formula & symmetry & method & result \\
\hline
YMgGa$_{4}$ & P$\bar{6}$m2 & DFT (r2SCAN) & plasma frequency 4.83 eV; rms Fermi velocity 8.25 ×10⁵ m/s; resistivity times mean free path 18.4 ×10⁻¹⁶ Ω m²; lowest plasma frequency 2.54 eV; highest plasma frequency 5.64 eV; resistivity times mean free path along best axis 13.7 ×10⁻¹⁶ Ω m² \\
UIrB$_{3}$ & P6$_{3}$/mmc & DFT (r2SCAN) & mean Bader basin volume (U) 16.3 Å³; mean Bader basin volume (Ir) 16.0 Å³; mean Bader basin volume (B) 8.3 Å³ \\
Pd$_{2}$Ag$_{4}$Au$_{5}$ & C2/m & DFT (r2SCAN) & resistivity times mean free path along worst axis 18.3 ×10⁻¹⁶ Ω m² \\
BaMg9Zn3 & C2/m & DFT (r2SCAN) & volume 22 Å³ per atom \\
HfIrPtCu & Pmmm & DFT (r2SCAN) & electrons per atom (filled shells, Hf 5d) 3.0; band centre from the Fermi level (filled shells, Hf 5d) -4.21 eV; electrons per atom (filled shells, Ir 5d) 8.1; band centre from the Fermi level (filled shells, Ir 5d) -3.34 eV; electrons per atom (filled shells, Pt 5d) 8.9; band centre from the Fermi level (filled shells, Pt 5d) -4.37 eV \\
K$_{2}$MnBr$_{2}$Cl$_{2}$ & Immm & hybrid DFT (HSE06) & calculated band gap 4.7 eV \\
SrTcN$_{3}$ & C2/c & hybrid DFT (HSE06) & calculated band gap 2.6 eV \\
ScAl$_{2}$CON & R$\bar{3}$m & DFT (r2SCAN) & nearest neighbours (Al–O) 1.86 Å; nearest neighbours (Al–N) 1.90 Å; nearest neighbours (Al–C) 2.00 Å; nearest neighbours (Sc–O) 2.12 Å; nearest neighbours (Sc–C) 2.37 Å \\
MoRhPd & I4mm & DFT (r2SCAN) & nearest neighbours (Mo–Rh) 2.65 Å; nearest neighbours (Pd–Pd) 2.74 Å \\
Sc4Rh2Ga & R-3m & DFT (r2SCAN) & width of hyperbolic range 0.00 eV; mean interband ε2 from 800 to 2500 nm 35 \\
Au4Zn2Sn3 & C2/m & DFT (r2SCAN) & calculated band gap 0.0 eV \\
Hf$_{3}$TaGa$_{2}$ & Fmm2 & DFT (r2SCAN) & interband ε2 (3 eV) 16; interband ε2 (5 eV) 8.2 \\
Ti$_{5}$Nb$_{5}$As$_{6}$ & Amm2 & DFT (r2SCAN) & colour CIELAB (L*) 80; colour CIELAB (a*) 0.00; colour CIELAB (b*) 4; colour CIELAB (C*) 4 \\
C$_{12}$H$_{18}$CuN$_{4}$O$_{4}$ & P2$_{1}$ & r2SCAN+rVV10 & electron density of states mass 16 m_e; effective density of conduction states at 300 K 1.6e+21 per cm³; distance to the next conduction band of its spin 1.69 eV; hole density of states mass 16 m_e; effective density of valence states at 300 K 1.6e+21 per cm³; distance to the next valence band of its spin 0.17 eV \\
Ag$_{2}$PbPuBr$_{8}$ & P$\bar{1}$ & r2SCAN+rVV10 & site moments (Pu) 4.09 μB \\
Ta$_{6}$MoFe$_{5}$ & Cmmm & DFT (r2SCAN) & magnetisation 0.046 T; spin polarisation at Fermi level 23 % \\